| Formula | Symmetry | Theory | Result |
|---|---|---|---|
| C9H12ClN | P-1 | r²SCAN+rVV10 | ΔE_f -0.1 eV per atom |
| Ga2MnBa4S6F4 | Cmce | r²SCAN | m_e* 5.30 m_0 |
| Ga2CoBr6Cl2 | C2/m | r²SCAN+U+rVV10 | largest on-site spin moment (sphere-integrated) 2.67 μB |
| Y2Rh2Ir3B4 (yttrium rhodium iridium boride) | Fmmm | r²SCAN | ΔE_f -0.8 eV per atom |
| Ti-Fe-Cu-Sn compound TiFeCuSn | F-43m | r²SCAN | average atomic basin volume of titanium from Bader analysis 10.8 Å^3; average atomic basin volume of iron from Bader analysis 15.0 Å^3; average atomic basin volume of copper from Bader analysis 14.1 Å^3; average atomic basin volume of tin from Bader analysis 19.3 Å^3 |
| Sr-Ni-Pd-Al compound SrNiPdAl5 | Imm2 | r²SCAN | ΔE_f -0.6 eV per atom |
| Rb2HgZn2Cl6 (rubidium mercury zinc chloride) | P-1 | r²SCAN+rVV10 | volume 30 Å3/atom |
| Ti8In | I4/mmm | r²SCAN | mean atoms-in-molecules (AIM) charge on Ti 0.22 e; mean atoms-in-molecules (AIM) charge on In -1.59 e |
| Y2VZnN (yttrium vanadium zinc nitride) | P4/mmm | r²SCAN | saturation magnetisation μ_0M_s 0.28 T; spin polarization P at the Fermi energy -26 % |
| TaCr3Ga2C2 (tantalum chromium gallium carbide) | P3m1 | r²SCAN | DOS(E_F) (with SOC) 0.25 per eV per atom |
| Nb2Ru3Si2 | R3m | HSE06 | computed smallest direct gap 1.21 eV; computed band gap in the presence of spin-orbit coupling 0.65 eV |
| EuLuAuTe3 (europium lutetium gold telluride) | P21/m | r²SCAN+rVV10 | Eu magnetic moment 6.88 μB |
| Mg-Pd-In compound Mg2PdIn8 | P4/mmm | r²SCAN | average atomic basin volume of magnesium from Bader analysis 8.4 Å^3; average atomic basin volume of palladium from Bader analysis 21.5 Å^3; average atomic basin volume of indium from Bader analysis 27.5 Å^3 |
| WMoNiP3 (tungsten molybdenum nickel phosphide) | C2/m | r²SCAN | computed electronic band gap 0.0 eV |
| Na3In3RuO8 | R-3m | r²SCAN | m_h (∥ ab) 3.2 m_0; m_h* (∥ c) 12 m_0 |
| Ca2Ir2ZnSn3 | Cm | r²SCAN | principal component of the electric field gradient at the zinc site 6.19 ×10²¹ V/m²; quadrupole asymmetry parameter for zinc 0.16; Zn NQCC (absolute value) 18.3 MHz; highest NQR transition frequency for Zn 5.45 MHz |
| CsBiCuBr6 (cesium bismuth copper bromide) | P1 | r²SCAN+U+rVV10 | E_hull 53 meV atom⁻¹; density 4.90 g cm⁻³; ΔH_f (incl. SOC) -0.917 eV per atom |
| Sr2TmNbO6 (strontium thulium niobium oxide) | Imm2 | r²SCAN shifted to the HSE06 gap | n_∞ 1.99; high-frequency dielectric constant 3.98; real refractive index (589 nm) 2.04; Δn (long-wavelength limit) 0.004; birefringence value (Δn) at λ = 589 nm 0.005; Abbe no. 32 |
| V-W-Rh compound V2WRh5 | Pbam | r²SCAN | PDOS(E_F) of vanadium 3d orbitals per eV per atom of V 0.76; PDOS(E_F) of tungsten 5d orbitals per eV per atom of W 0.85; PDOS(E_F) of rhodium 4d orbitals per eV per atom of Rh 0.46 |
| C13H10FNO | P21 | r²SCAN+rVV10 | m_e* 5.40 m_0 |
| PmTm3S6 (promethium thulium sulfide) | P21/m | r²SCAN shifted to the HSE06 gap | real part of the refractive index at 589 nm with the electric field 7° off the a axis 2.64; n_b(589 nm) 2.68; RI at 589 nm (close to the ab-plane normal) 2.68 |
| K3(CO3)F | R-3c | GW (G0W0@r²SCAN) | computed electronic band gap 7.7 eV |
| BaZnInSn2 | I-4m2 | r²SCAN | maximum ρλ over the transport axes 84.1 ×10⁻¹⁶ Ω m² |
| Sr5Mo2N7 (strontium molybdenum nitride) | P-1 | r²SCAN | average atomic basin volume of strontium from Bader analysis 18.3 Å^3; average atomic basin volume of molybdenum from Bader analysis 12.6 Å^3; average atomic basin volume of nitrogen from Bader analysis 19.0 Å^3 |